## the reaction IrH(CO)4* + O* → IrH(CO)3* + CO2* on Ir(111) precovered with 7.4 O per nm², 1.61 nm² cell
rev-vdW-DF2 results
remark: the barrier may be too low, as DFT didn't follow the whole path; DFT didn't follow the whole path; an earlier saddle may be higher
Ir–C distance in the transition state, breaking bond: 2.68 Å
C···O distance in the TS geometry (bond making): 1.92 Å
ν_imag of the transition state (magnitude, slab frozen): 328 1/cm
transition-state net Bader charge of the adsorbate: -0.56 e
zero-point energy contribution to the forward activation barrier: 0.00 eV